r2SCAN meta-GGA gives a dilute Sn solute in CaMg2Au [Cmcm] (remark: it replaces Au; with a chemical potential of -1.71 eV for the replaced atom) an enthalpy of solution from the pure element of -0.98 eV.
r2SCAN meta-GGA gives an isolated Si impurity in tetragonal Cu1 Mn1 O3 S1 Sr2 [P4/nmm] (remark: it replaces Mn; with a chemical potential of -2.03 eV for the replaced atom) an enthalpy of solution from the pure element of -4.25 eV.
r2SCAN+rVV10 gives a dilute La solute in In4SbAs3 [P-43m] (remark: it replaces In; with a chemical potential of -0.4 eV for the replaced atom) an enthalpy of solution from the pure element of -1.58 eV.
r2SCAN meta-GGA predicts that a dilute B dopant on a Si site (BSi) in orthorhombic PtSi (remark: with a chemical potential of -0.44 eV for the replaced atom) has an enthalpy of solution from the pure element of 0.90 eV.